Calculations on a S–C defect pair (S_C–Cᵢ) in cubic diamond (C) (charge +1, spin 1/2, about C1 symmetry, nucleus: C with 4 C at 1.49 to 1.56 Å, 2.22 Å from the atom with the most spin) with DFT-HSE06 yield a ¹³C isotropic hyperfine parameter a_iso of 34.2 MHz, an anisotropic ¹³C HFC A_aniso (A∥ = A_iso + 2A_aniso) of 3.54 MHz, an integrated spin magnetization in the atom's Voronoi volume of 0.029 electrons, a N_s↑ − N_s↓ in the atom's PAW sphere of 0.005 electrons and a N_p↑ − N_p↓ in the atom's PAW sphere of 0.015 electrons.